We ran DFT (r2SCAN) on the point defect Te_N in 3R β-CCuNS (1 in 13) and found that its lattice constant a is 3.793 Å, its lattice constant c is 16.62 Å, its mean distance from the doped site to its nearest neighbour is 1.902 Å and its change in volume per atom is 1.754 %.
We ran GW (G₀W₀@r2SCAN) on tetragonal LiS2Y (I41/amd, No. 141) and found that its theoretical widest gap near the Fermi level is 3.420 eV and its theoretical gap between filled and empty levels is 3.420 eV.